Computed values

Compound	Space group	System	Functional	Remark	Result
bare Al(111)	-	ordered monolayer of the carboxylic acid C5H10O2 (R-COOH → RCOO* + ½ H2, R = butyl), 4.84 molecules per nm², 1 per cell	r²SCAN+rVV10 on rev-vdW-DF2 geometries	not checked against measurements	work function of the uncoated surface 4.21 eV
amorphous InGaZnO4	-	reaction In-O + H2 → In-H + H-O of one molecule with one In-O bond, at one 2.18 Å bond picked as typical, with the attacked In bonded to 5 O, and the leaving O to 1 Ga, 1 Zn and 1 In at angles of 114° and 126° to the bond, with the molecule beside it, before it reacts	r²SCAN+rVV10	a learned potential made the glass	Bader charge of the attacked In 1.91 e; Bader charge of the leaving O -1.28 e; Bader charge of the molecule's attacking H -0.07 e; Bader charge of the transferred H 0.05 e
Ta2C	P-3m1	O trapped at a vacancy of C, O next to 6 Ta	DFT (r2SCAN)	rough, from a coarse k-mesh	relaxation volume -0.7 Å³
α-cristobalite SiO2(101) with 4.9 single silanols per nm²	-	reaction O-Zr(NEtMe)3* + H2O + H2O → O-Zr(NEtMe)2(OH)* + HNEtMe + H2O (co-reactant's ligand exchange; following O-H* + Zr(NEtMe)4 → O-Zr(NEtMe)3* + HNEtMe; the grafted Zr is bonded to one O and one OH of the surface), 1.63 nm² cell	HSE06-D3(BJ)//r²SCAN+rVV10 with a ωB97M-V cluster correction	not checked against measurements; other bonds change too	reaction energy (from the separated reactants to the separated products) -1.69 eV; reaction energy (from the separated reactants to the adsorbed products, before desorption) -2.08 eV; desorption energy of both gaseous products 0.40 eV
monoclinic HfO2(-111) hydroxylated to 2.3 bridged and 2.3 terminal OH groups/nm²	-	C atom (bonded to H and 2 C; one of 5 alike) of intact adsorbed aniline, surface coverage 0.76 nm⁻²	PBEsol ΔSCF on r²SCAN+rVV10 geometries	not checked against measurements	core-level C 1s binding-energy shift (relative to C bonded to H and 2 C in gaseous aniline, a mean over 5 such atoms) -0.12 eV
MoOCl3* dissociation to MoOCl2* + Cl* on C2H5/Mo(110) with 3.6 C2H5 species/nm²	-	surface cell area 1.12 nm²	optB88-vdW//rev-vdW-DF2	the same calculation in rev-vdW-DF2 missed its lab check on clean surfaces' barriers; the layer rearranges into a higher form than its reference, and a lower one may exist; further bonds break past the saddle	energy of the transition state relative to the gas-phase reactant -4.39 eV; energy of the transition state less that on the clean surface, both relative to the gas 0.71 eV
a-InZnO (In:Zn = 1:1)	-	Zn atom (neighbours O at 1.87, 1.95 and 2.12 Å; H at 1.71 Å; nearest metal In at 2.88 Å; 1.71 Å from the defect) at an O vacancy holding one H (charge +1; as H on metal; the missing O was bonded to 2 In and 2 Zn; nearest metals Zn at 1.9 Å, In at 2.1 Å, In at 2.2 Å, Zn at 2.3 Å and Zn at 3.0 Å)	DFT (r2SCAN)	not checked against measurements; a learned potential made the glass; without the cell's charged background, about 0.2 eV higher per unit of positive charge; with the core hole its sign may differ	initial-state Zn 1s binding-energy shift (relative to its element's mean in the defect-free film) 0.81 eV; initial-state Zn 1s binding-energy shift (relative to the same atom without the defect) 0.67 eV
pristine (110) facet of rutile-type TiO2	-	Si atom (in Cl3Si; bonded to 3 Cl, and to O of the surface) of the adsorbed product of the step Si2Cl6 → SiCl3* + SiCl3* (SiCl3 = trichlorosilyl), surface coverage 0.87 nm⁻²	r²SCAN+rVV10	the product may have lower forms	shortest bond length Si-Cl 2.01 Å; longest bond length Si-Cl 2.11 Å; bond length Si-O (to the surface) 1.62 Å; height above the adsorbate-free surface's top heavy atom 1.6 Å
non-crystalline In–Ga–Zn oxide with [In]:[Ga]:[Zn] = 4:1:1	-	O atom (neighbours In at 2.02 Å (which has 5 O), In at 2.13 Å (5 O), In at 2.15 Å (5 O); 3.08 Å from the defect) at interstitial H (charge -1; as H on metal; nearest metals Zn at 1.8 Å, In at 1.8 Å, Zn at 3.2 Å, Ga at 3.4 Å and Ga at 3.7 Å)	HSE06 on r²SCAN geometries	such values missed their lab check; a learned potential made the glass; usually not the lowest form at this charge; includes a lasting rearrangement of the glass	quadrupole coupling C_Q of ¹⁷O 5.96 MHz; field-gradient asymmetry η 0.29
As2Se3 (amorphous)	-	reaction As-As + HF → As-F + H-As of one molecule with one As-As bond, at one 2.52 Å bond picked as typical, with the attacked As bonded to 2 Se and 1 As, and the leaving As to 2 Se and 1 As at angles of 93° and 106° to the bond, before the molecule comes	r²SCAN+rVV10	a learned potential made the glass	Bader charge of the attacked As 0.33 e; Bader charge of the leaving As 0.30 e
first transition state in the aqueous cleavage of the Si-N bond of Si(OSiH3)3-NHSiH3 (a cluster model of silicon oxynitride) by HF with HCl	-	3 further explicit waters, etchant at 1 mol/L, its parts already together, associative path; at this point: Si-F forms and 2 H transfers	B3LYP-D4/C-PCM	-	Si-N distance (bond to the leaving group) 1.848 Å; magnitude of the imaginary frequency 204 cm-1; Si-F distance (forming bond) 2.328 Å; angle between the forming bond and the bond to the leaving group 177 degrees
NH3-promoted aqueous hydrolysis of the Si–H bond in a Si(SiH3)2(OH)-H cluster representing silicon	-	associative pathway, 3 additional explicit waters, etchant concentration 1 mol/L	ωB97M-V/SMD//B3LYP-D4	this method missed its lab check	electronic energy of the reactant complex relative to the separated reactants -43.0 kJ/mol; electronic energy of the first transition state relative to the separated reactants (Si-O forms and H transfer) -4.6 kJ/mol; electronic energy of the first intermediate relative to the separated reactants (adduct) -22.0 kJ/mol; electronic energy of the second intermediate relative to the separated reactants (with the bond broken and a new group on the center) 2.8 kJ/mol; electronic energy of the third transition state relative to the separated reactants (H transfer) 13.1 kJ/mol; electronic energy of the product complex relative to the separated reactants -92.9 kJ/mol
h-BN	P63/mmc	N on B's site next to O on N's site, at the measured lattice, charge -1, atom: O with 2 B at 1.37 Å, part of the defect	PBEsol ΔSCF on r²SCAN geometries	such values missed their lab check	core-level O 1s binding-energy shift (relative to O on N's site at charge +1) -4.92 eV
(0001) GaN capped with Al2SiO5	-	Ga atom (bonded to 1 F at 1.84 Å and 3 N at 1.92 to 1.94 Å; bonded to the added F; 1.0 Å into the GaN from the interface at the Ga face (0001) of GaN) at a Ga dangling bond (backed by three N) with added F (charge 0; 0.2 Å into the GaN from the interface at the Ga face (0001) of GaN) in a stack	hybrid DFT (HSE06)	one small model of the interface	intrinsic-atomic-orbital (IAO) charge of Ga (ground state) 0.99 e
cubic InAl3P4	P-43m	Ge-on-In substitution (GeIn), ordered phase of the alloy	hybrid DFT (HSE06)	a further charge may be stable; this method missed its lab check	highest stable charge 1 e; lowest stable charge 0.00 e
a-InZnO (In:Zn = 1:2)	-	nearest metal to an H on metal at an O vacancy holding one H (charge -1; with two electrons trapped on metals)	HSE06 ΔSCF on r²SCAN geometries	not checked against measurements; a learned potential made the glass; most sites may ionize in a larger cell; some sites include a lasting rearrangement of the glass; most sites are probably less stable than at charge +1	scatter (1σ) of the core-level Zn 2p binding-energy shift (over 23 sites where that is Zn) 0.20 eV